DFT results

r²SCAN run on Zr7TaN8 (Fm-3m) finished: net magnetic moment = 0.00 μB per atom